| formula | symmetry | case | measured | theory | Poisson's ratio (Voigt–Reuss–Hill average) | longitudinal wave velocity of the polycrystalline aggregate [km s⁻¹] | vt (polycrystal) [km s⁻¹] | θD^el [K] |
|---|---|---|---|---|---|---|---|---|
| cubic cesium auride (CsAu) | Pm-3m, #221 | under biaxial strain of -2.4% in the (110) plane | unstrained CsAu (CsCl type, Pm-3m): Debye temperature 72 K (from Moessbauer data, at 1 bar, Au-197 Moessbauer) | PBEsol | 0.291 | 1.937 | 1.053 | 107.3 |
| B3 aluminum arsenide | - | under biaxial strain of -2.4% in the (110) plane | unstrained AlAs (F-43m): longitudinal speed of sound 5.7 km/s (approximate, derived from GaAs/AlAs superlattice line frequencies with elastic model, along growth axis, Raman folded acoustic phonons); unstrained AlAs (sphalerite, F-43m): Debye temperature 417 K; unstrained AlAs (zincblende, F-43m): Poisson's ratio 0.26 | PBEsol | 0.287 | 5.923 | 3.235 | 382.7 |